First-principles data

Compound, System, Theory, Remark, "Relative stacking energy, referenced to AbBcBbA BaAcAaB [meV per unit cell]"
a bilayer of WSiGeN4 (N-Si-N-W-N-Ge-N from the bottom) on WSiGeN4 (N-Ge-N-W-N-Si-N from the bottom) midway between AbBcBbA BaAcAaB and AbBcBbA CbBaBbC stacking, "sites lettered from the bottom, anions in capitals", HSE06-D3(BJ) on r2SCAN+rVV10 geometries, "not checked against measurements; sensitive to the layer spacing, which this method didn't relax", 62.94